First-principles data

compound & symmetry & method & interband ε2 (0.5 eV) & interband ε2 (0.75 eV) & interband ε2 (1 eV) & interband ε2 (1.25 eV) & interband ε2 (1.5 eV) & interband ε2 (2 eV) \\
\hline
intermetallic Mg$_6$PtAu$_2$ & P$\bar{6}$2m, #189 & r2SCAN & 106 & 63 & 34 & 22 & 21 & 16 \\